Calculated properties

| Compound | Symmetry | System | Method | Remark | Result |
|---|---|---|---|---|---|
| atomic N on the Nb(110) surface | - | 1.6 N atoms/nm², most stable site | RPBE on rescaled rev-vdW-DF2 geometries | the same calculation in rev-vdW-DF2 missed its lab check on pure metals | Ead of N with μ_N = E(NH₃) − (3/2) E(H₂) (gas-phase molecules, negative if exothermic) -1.43 eV |
| orthorhombic IrSi | Pnma | Ta solute, rich limits set by the pure elements or spontaneous vacancies, ignoring other compounds | RPBE on r2SCAN geometries | not checked against measurements | Q_int (equilibrium, Ir-rich, from the most stable site) 3.62 eV; Q_int (equilibrium, Si-rich, from the most stable site) 4.01 eV |
| otherwise H-passivated Si(110) surface | - | reaction Cl* + H* → HCl(g) (recombinative desorption) at two top atoms that face each other across a trough (Si-Cl and Si-H), 1.25 nm² cell | HSE06-D3(BJ)//r2SCAN+rVV10 | r2SCAN+rVV10 missed its lab check on barriers | forward reaction barrier, Ea,fwd 2.96 eV; reverse activation energy from the adsorbed products 0.10 eV; overall reaction barrier, maximum energy rise from any state to a subsequent state, including product desorption 3.13 eV |
| ordered Hf₀.₅Zr₀.₅O₂ | Pc | Ga_Hf–N_O center, polar orthorhombic phase, Hf and Zr in alternate (001) planes, charge +1, spin 1/2, on the O site with 2 Hf and 1 Zr at a mean 2.11 Å, about C1 symmetry, nucleus: Zr with 7 O at 2.04 to 2.31 Å, 3.08 Å from the atom with the most spin | PBEsol on HSE06 geometries | the isotropic part is numerically unsure by about 3 MHz; the isotropic part lacks core polarization | ⁹¹Zr isotropic hyperfine coupling constant -21.5 MHz |
| A-type La₂O₃ | - | Co_La defect, charge 0, spin 2, about Cs symmetry, nucleus: La with 7 O at 2.36 to 2.73 Å, 3.96 Å from the atom with the most spin, mean of 2 alike | PBEsol on HSE06 geometries | hardly checked against measurements for such a metal; the isotropic part lacks core polarization | ¹³⁹La Fermi contact hyperfine coupling 6.46 MHz; lanthanum-139 axial hyperfine parameter b (with A∥ = a + 2b) 1.28 MHz |
| ligand redistribution HfCl₄(g) + BBr₃(g) → HfBrCl₃(g) + BBr₂Cl(g) | - | - | PBE0-D3(BJ)//ωB97X-D3(BJ) | not checked against measurements | ΔHr(T = 298 K) -9.8 kJ mol⁻¹ |
| amorphous SiO2 with 4.1 OH per nm² | - | gain peak (mostly the O-H stretch of hydrogen-bonded OH bonded to Si) in the infrared difference spectrum (after less before, reacting groups only, field normal to the surface, 20 cm-1 line width) of the step O-H* + O-MoOCl3* → (O)2MoOCl2* + HCl (earlier: MoOCl4 binds at O-H and loses Cl as HCl), 1.5 nm² cell | r2SCAN+rVV10 | not checked against measurements; one small patch, and a learned potential made the glass; the product may have lower forms | integrated absorption intensity A gained per cell, as for one IR line of equal height 9.9 km/mol |
| amorphous Al2O3 | - | one triplet O2 molecule, at one cell's bottleneck, centred 1.27 Å from the nearest atom of the undisturbed glass, closest contact O to O 2.14 Å, at the transition state | r2SCAN+rVV10 | a learned potential made the glass; bonds of the glass change; the search can miss sites where the gas takes an electron or reacts; for the intact gas, which may also react with the glass; the gas only turns or shifts at the saddle; the gas is partly an ion, which semilocal DFT favours; the barrier is only a lower bound for its path; a lower path may be missing | highest harmonic frequency from the guest-only partial Hessian 1350 cm^-1; 2nd largest harmonic wavenumber of the guest species with the host immobilized 310 cm^-1; 3rd highest harmonic normal-mode frequency of the gas species with the glass network fixed 280 cm^-1; harmonic vibrational frequency of the guest's 4th highest mode with the glass atoms frozen 270 cm^-1; harmonic vibrational frequency of the guest's 5th highest mode with the glass atoms frozen 240 cm^-1 |
| H atom in an interstitial position near the boundary between orthorhombic Hf₀.₅Zr₀.₅O₂(100) and amorphous SiO₂ | - | 1.8 Å into the amorphous SiO2 from interface 1, bonded to 1 O at charge +1, bonded to 1 Si at charge -1 | HSE | one site in one model; a metastable level; the H stays a proton, with its electrons on the stack's own atoms; its depth differs with its charge; this method missed its lab check; includes rebonding | unrelaxed 0 → -1 transition level above the valence band of orthorhombic Hf₀.₅Zr₀.₅O₂ 5.78 eV; Franck-Condon shift in the final state of the 0 → -1 charge transition 3.10 eV; ΔQ (0/-1) 9.6 amu^½ Å |
| V2AlC | P63/mmc | Mn migration by the vacancy mechanism, on Al's site, paired with a vacancy of Al | r²SCAN | this method missed its lab check; diffusion in real samples may be far faster | Q with thermal equilibrium vacancies (relative to bulk Al) 4.02 eV |
| S on N's site with added H near the interface of Si3N4 on the polar faces of GaN | - | 3.9 Å into the GaN from interface 1, the Ga face, (0001), of GaN against Si3N4 | r²SCAN | one site in one model; not checked against measurements | passivation energy ΔE_pass w.r.t. molecular H₂ at EF − E_VBM = Eg/2 in GaN (< 0 if exothermic) 1.10 eV |
| β-Ga₂O₃ | C2/m | Be_Ga–F_O center, charge +1, at a 4-fold site of Ga and a 3-fold site of O, C1 symmetry, atom: the defect's F, with 1 Be, 2 Ga and 1 O as neighbours | r²SCAN | a nearby empty level may soften the modes too much | maximum eigenvalue of the atom's 3×3 on-site Hessian block (all other atoms frozen) 5.17 eV/Å²; intermediate principal value of the onsite force-constant tensor Φii (all other atoms clamped) 4.52 eV/Å²; self-force constant along the softest principal axis with the rest of the lattice frozen 4.22 eV/Å² |